Calculated properties

Calculations on Ag2MgP2S6 [C2/c] with r2SCAN+rVV10 yield a ΔHf of -0.6 eV/atom. Calculations on BeSiN2 [Pca21] with r2SCAN yield an effective mass of electrons of 0.45 mₑ.